Computed values

Within rev-vdW-DF2, Co(CO)2_ad on the CoAl(110) facet terminated by both Al and Co in the presence of 13.2 preadsorbed aluminum atoms per nm² (0.91 nm² cell) is found to have a shortest Co–Al bond length between adsorbate and surface of 2.45 Å, a Co–C bond length in the adsorbate of 1.75 Å and a C–O bond length in the adsorbate of 1.17 Å.